Computed values

thortveitite (Sc2Si2O7) (C2/m), -2.4% biaxial strain in the (001) plane by HSE06+BSE => lowest direct exciton binding energy 1.113 eV, lowest dipole-allowed exciton energy 5.953 eV, real part of the complex refractive index at 589 nm with excitonic effects 1.869 [lab value: unstrained Sc2Si2O7 (thortveitite, C2/m): refractive index = 1.809 (single crystal, at 589 nm, greatest principal value)]